First-principles data

r2SCAN meta-GGA predicts that Ca2Au3Sn2 (R-3m) has a shortest Au–Sn distance of 2.79 Å and a shortest Ca–Au distance of 3.02 Å.
r2SCAN meta-GGA gives Cm₃SiS₆Cl (P2₁, #4) a shortest Si–S distance of 2.10 Å, a minimum Cm–S interatomic distance of 2.72 Å and a minimum Cm–Cl interatomic distance of 2.86 Å.
r2SCAN meta-GGA gives La₆PdGa₃ (Pnnm, #58) a shortest La–Pd distance of 2.77 Å and a shortest La–Ga distance of 2.94 Å.
r2SCAN meta-GGA predicts that NaLiV₂O₆ (C2/c, #15) has a shortest V–O distance of 1.64 Å, a shortest Li–O distance of 1.95 Å and a shortest Na–O distance of 2.35 Å.
r2SCAN+rVV10 gives Zn₂InSb₂ (P3̄m1, #164) a shortest Zn–Sb distance of 2.73 Å and a shortest In–Sb distance of 3.11 Å.
r2SCAN meta-GGA predicts that VW₂Al (P4₂/mmc, #131) has a shortest V–V bond length of 2.41 Å, a shortest W–W bond length of 2.48 Å and a shortest W–Al distance of 2.71 Å.
r2SCAN meta-GGA gives DyPtSn (P6̄2m, #189) a shortest Pt–Sn distance of 2.78 Å and a shortest Dy–Pt distance of 3.02 Å.
r2SCAN+rVV10 gives Sr₂In₂Bi₂Sb (C2/m, #12) a shortest In–Sb distance of 2.84 Å, a shortest In–Bi distance of 3.17 Å and a shortest Sr–Sb distance of 3.22 Å.
r2SCAN+rVV10 predicts that La₂ONAt (C2/m, #12) has a shortest La–O distance of 2.31 Å, a shortest La–N distance of 2.36 Å and a shortest La–At distance of 3.66 Å.
r2SCAN meta-GGA gives MgNi₂Al (Fm3̄m, #225) a shortest Mg–Ni distance of 2.54 Å and a shortest Ni–Al distance of 2.54 Å.
r2SCAN meta-GGA gives Hf₄ZrCu (P4/mmm, #123) a shortest Hf–Cu distance of 2.83 Å, a shortest Hf–Hf bond length of 3.09 Å and a shortest Zr–Zr bond length of 3.15 Å.
r2SCAN+U gives LaCe₂O₄Br (P2/m, #10) a shortest Ce–O distance of 2.25 Å, a shortest La–O distance of 2.52 Å and a shortest Ce–Br distance of 3.52 Å.
r2SCAN+U+rVV10 gives Cs₃Fe₂Br₉ (P6₃/mmc, #194) a shortest Fe–Br distance of 2.45 Å and a shortest Cs–Br distance of 3.76 Å.
r2SCAN meta-GGA gives CaScMgPt₂ (I4̄m2, #119) a shortest Pt–Pt bond length of 2.62 Å, a shortest Mg–Pt distance of 2.68 Å, a shortest Sc–Pt distance of 2.68 Å and a shortest Ca–Pt distance of 3.29 Å.
r2SCAN meta-GGA predicts that Zn₃Ga₃Al (P6₃/m, #176) has a shortest Zn–Ga distance of 2.67 Å and a shortest Zn–Al distance of 2.80 Å.
r2SCAN meta-GGA gives La6Pd2PtN (P21/c) a shortest La–N distance of 2.54 Å, a shortest La–Pt distance of 2.89 Å and a shortest La–Pd distance of 2.98 Å.